Q: What does r2SCAN give for the non-dissociated 60° dislocation in cubic AlP in F$\bar{4}$3m, no. 216 (Burgers vector 1/2⟨110⟩, line along ⟨110⟩, glide plane (111), core structure: shuffle set, with a fivefold column, dipole array with cores 18 Å apart) (remark: not checked against measurements)?
A: The shortest Al-P bond length at the P core is 2.27 Å and the largest Al–P bond distance at the P core is 2.80 Å.